Calculations on an S vacancy (charge -1; spin moment 1 μB; 1.5 Å into the monolayer MoS2 from the interface; nearest its centre are Mo at 2.4 Å, Mo at 2.4 Å and Mo at 2.4 Å) in a stack of amorphous HfO2 film on a monolayer of MoS2 with PBEsol on HSE06+D3(BJ) geometries (remark: atoms' shifts narrowly missed their lab check; one small model of the interface) yield an initial-state O 1s binding energy shift due to the defect, for a single atom 3.4 Å from the defect centre of -0.05 eV, an initial-state Mo 3d binding energy shift due to the defect, for a single atom 3.9 Å from the defect centre of -0.31 eV, an initial-state O 1s binding energy shift due to the defect, for a single atom 3.9 Å from the defect centre of -0.06 eV, a defect-induced Mo 3d XPS binding energy shift in the initial-state approximation, averaged over 2 atoms located 4.0 Å from the center of the defect of -0.29 eV, an initial-state Hf 4f binding energy shift due to the defect, for a single atom 4.0 Å from the defect centre of -0.02 eV and an initial-state O 1s binding energy shift due to the defect, for a single atom 4.3 Å from the defect centre of -0.03 eV. Calculations on an O vacancy (charge +2; 3.5 Å into the amorphous HfO2 from the SiO2/HfO2 interface nearest the channel's upper face; nearest its centre are O at 0.3 Å, Hf at 2.1 Å and Hf at 2.2 Å) in a stack of Si(001)/SiO2/HfO2 stack with PBEsol on HSE06 geometries (remark: atoms' shifts narrowly missed their lab check; one small model of the interface; atoms move off their sites; the defect has rebonded away from its first site) yield a defect-induced chemical shift of the oxygen 1s binding energy (initial state, one atom, 3rd highest value among 3 environments at 2.8 Å from the defect centre) of 0.06 eV, a defect-induced initial-state O 1s binding-energy shift for one atom 2.8 Å from the defect center (2nd highest value among 3 site types at that distance) of 0.18 eV, an initial-state ΔBE(O 1s) due to the defect (single atom, highest ΔBE of 3 site types 2.8 Å from defect center) of 0.34 eV, an initial-state O 1s binding energy shift due to the defect, for a single atom 3.0 Å from the defect centre of 0.18 eV, a defect-induced O 1s XPS binding energy shift in the initial-state approximation for the one atom of the lower-valued of 2 types located 3.1 Å from the center of the defect of 0.08 eV and a change in O 1s binding energy on introducing the defect (initial-state model, single atom, higher in value of 2 kinds of site 3.1 Å from the defect centre) of 0.14 eV.